DFT results

- Cu3Au-type InNi3, uniaxial [110] strain of +2%: HSE06 (remark: without LO-TO splitting) highest Γ-point phonon frequency 252 1/cm
- InAl2P3 (I-4m2), +1% biaxial strain in the (001) plane: PBEsol on HSE06 bands+SOC 300 K electron mobility averaged over x, y and z 323.6 cm²/Vs, average electron mobility in the strained plane at 300 K 394.1 cm²/Vs, μe at 300 K (⊥ strained plane) 182.7 cm²/Vs, hole mobility at 300 K averaged over x, y and z 137.3 cm²/Vs, μp (∥ strained plane, avg., 300 K) 142.5 cm²/Vs, hole mobility perpendicular to the strained plane at 300 K 126.7 cm²/Vs
- rock-salt SrSe (Fm-3m): r2SCAN κl,avg (300 K) 16.24 W/m-K, isotropic average of the lattice thermal conductivity tensor at 300 K in the absence of isotopic disorder 17.52 W/m-K
- Ti3MoC2N2 (P4mm): PET-OMAD-S (machine-learned potential) C44 119.9 GPa, Poisson's ratio (Hill) 0.257, polycrystalline P-wave velocity 8.709 km/s, polycrystalline shear wave velocity 4.981 km/s, θD from elastic constants 773.2 K